Simulation summary

- reaction RuCp2* → Ru(Cp)* + (Cp)* on Ru(10-15) precovered with 8.9 O per nm², 1.69 nm² cell: r2SCAN+rVV10//rev-vdW-DF2 (remark: the same calculation in rev-vdW-DF2 missed its lab check on clean surfaces' barriers; the layer rearranges into a higher form than its reference, and a lower one may exist; an adsorbate's ring lies on the surface, and has nearly left its metal; the layer has a lower arrangement that the search missed; the search may have missed a lower arrangement of the layer) activation barrier relative to the adsorbed reactant 0.55 eV